Computed values

## free-standing (011) slab of polar orthorhombic (Pca21) Hf$_{0.5}$Zr$_{0.5}$O$_2$ with 8 cation layers, polar axis c, Hf and Zr in alternate planes, with 1 × (F⁻ added on the positive face and H⁺ added on the negative face) per 37 Å² cell
HSE06 on r²SCAN+rVV10 geometries results
remark: not checked against measurements; sensitive to the arrangement of H; the k-mesh can miss a band edge
ionisation energy (polarization's positive face): 9.06 eV
ionisation energy (polarization's negative face): 6.38 eV
electron affinity (polarization's positive face): 4.09 eV
electron affinity (polarization's negative face): 1.42 eV
calculated band gap (counting any surface states): 5.0 eV

## 3C-SiC, zirconium at the carbon position (ZrC), charge +2, Zr relaxed off the site, like an interstitial beside a vacancy, no free-carrier scattering, 1e20 defects/cm³, 300 K, relaxation-time approximation
HSE06 (partly with r²SCAN force constants) + T-matrix and Boltzmann transport results
remark: the same calculation in r2SCAN missed its lab check on dopants that give free carriers; the defect's scattering is probably a little low; may not be converged in the phonon mesh; from a small supercell, whose images affect the defect strongly
phonon frequency (below which 50% of the heat is carried): 1.9 THz
phonon mean free path (below which 50% of the heat is carried): 3400 nm

## the reaction RuOF4* + BH2* → RuOF3* + BH2F* on Ru(0001)
harmonic transition-state theory on optB88-vdW//rev-vdW-DF2 results
remark: the same calculation in rev-vdW-DF2 missed its lab check on barriers
log10 of the forward rate constant in s⁻¹ (200 °C, per site at unit coverages): 7.0
log10 of the forward rate constant in s⁻¹ (300 °C, per site at unit coverages): 8.1
log10 of the forward rate constant in s⁻¹ (400 °C, per site at unit coverages): 8.9

## a-Al$_2$O$_3$ (7.2 OH/nm²), O atom (bonded to C and Ti, and to Al of the surface) of intact adsorbed Ti(OMe)4, coverage 0.90 per nm²
HSE06 ΔSCF on r²SCAN+rVV10 geometries results
remark: its lab check passed, but had no case like this; one small patch, and a learned potential made the glass; the surface is metastable, as it has a lower form
core-level O 1s binding energy (from the vacuum level of the adsorbate-free surface, calibrated to one measured line): 537.64 eV
core-level O 1s binding-energy shift (relative to the substrate's own line): 1.65 eV

## gas-phase reaction PMe2(SiH3) → PMe2 + SiH3
a collision-limit estimate on PBE0-D3(BJ) results
remark: not checked against measurements
log10 of an upper bound on the high-pressure rate constant in s⁻¹ (200 °C): -12.3
log10 of an upper bound on the high-pressure rate constant in s⁻¹ (300 °C): -7.0
log10 of an upper bound on the high-pressure rate constant in s⁻¹ (400 °C): -3.3

## polar orthorhombic (Pca21) ZrO2 with Gd on 6.25% of the cation sites, Ge on 3.12% of the cation sites and compensating vacancies on 1.56% of the O sites, stress-free, one quasi-random Zr29Gd2GeO63 cell, uniform polarization reversal through the tetragonal structure
r²SCAN results
remark: not checked against measurements; probably an upper bound
switching barrier: 29.5 meV per formula unit

## free-standing defect-free H-phase MoS$_2$ monolayer with one Rh adatom, at 6% biaxial tensile strain
HSE06+rVV10 on r²SCAN+rVV10 geometries results
remark: not checked against measurements; a trap on the path costs more to leave
barrier to pass through the sheet from where it lands: 0.50 eV

## gas-phase reaction In(NCO)$_2$⁻ → In(NCO) + NCO⁻
ωB97M-V//ωB97X-D3(BJ) results
remark: not checked against measurements
dissociation energy at 0 K: 1.76 eV

## gas-phase reaction of Pt(CH$_3$)$_2$(CO) with H$_2$ giving the oxidative-addition product PtH$_2$(CH$_3$)$_2$(CO)
transition-state theory with Eckart tunneling on PBE0-D3(BJ)//ωB97X-D3(BJ) results
remark: the same calculation in ωB97M-V missed its lab check on rates; needs a change of spin, so may be far slower; may be far slower at low pressure; a path in another spin may be far faster; strong spin-orbit coupling is left out
log10 of the rate constant in cm³ molecule⁻¹ s⁻¹ (100 °C, triplet path, high-pressure limit): -36.6
log10 of the rate constant in cm³ molecule⁻¹ s⁻¹ (200 °C, triplet path, high-pressure limit): -31.2
log10 of the rate constant in cm³ molecule⁻¹ s⁻¹ (300 °C, triplet path, high-pressure limit): -27.7
log10 of the rate constant in cm³ molecule⁻¹ s⁻¹ (400 °C, triplet path, high-pressure limit): -25.2

## intermediate of the gas-phase ligand exchange Cu(dmap)2 + BH3 → CuH(dmap) + BH2OCH(CH2N(CH3)2)(CH3), doublet, with both the old and the new bonds; dmap: 1-dimethylamino-2-propoxide
PW6B95-D3(BJ)//ωB97X-D3(BJ) results
remark: not checked against measurements
enthalpy at 298 K relative to the separated reactants: -150.5 kJ/mol

## α-cristobalite SiO$_2$(101) with a single-silanol density of 4.9 nm⁻², band of the umbrella of CH3 bonded to In (2 modes per cell) at the reacting site after the step O-H* + InMe3 → O-InMe2* + CH4, 1.6 nm² cell
r²SCAN+rVV10 results
remark: not checked against measurements; the product may have lower forms
infrared intensity (per cell, field normal to the surface): 1.5 km/mol

## Si$_2$H$_6$* → 2 SiH$_3$* on the Si-terminated PtSi(011) surface (b < a < c)
harmonic transition-state theory on optB88-vdW//rev-vdW-DF2 results
remark: the same calculation in rev-vdW-DF2 missed its lab check on barriers
log10 of the forward rate constant in s⁻¹ (200 °C): 5.4
log10 of the forward rate constant in s⁻¹ (300 °C): 6.5
log10 of the forward rate constant in s⁻¹ (400 °C): 7.4
log10 of the backward rate constant in s⁻¹ (300 °C, per site at unit coverages): -5.8
log10 of the reaction probability per collision from the gas (300 °C): -4.7